First-principles data

Compound  Space group  System  Method  Surface energy [J/m²]
monoclinic Co2CrVSi2  P21/m, No. 11  (101) surface  DFT (r2SCAN)  2.40
Mn5GeB2  I4/mcm  (105) surface  DFT (r2SCAN)  1.88
monoclinic Au3PdTi  Cm, No. 8  (20-1) surface  DFT (r2SCAN)  1.63
Sc6Mn3Ni6RuGa2  C2/m  (111) surface  DFT (r2SCAN)  1.83
orthorhombic BiIn2BaSb  Pnma, No. 62  (001) surface  r²SCAN+rVV10  0.56
D8m Mo5Si3  -  (101) surface  DFT (r2SCAN)  2.44
rhombohedral Cu3AgS8  R-3, No. 148  (3-1-21) surface  r²SCAN+rVV10  0.60
orthorhombic TiP2Se6  Fdd2, No. 43  (111) surface  DFT (r2SCAN)  0.16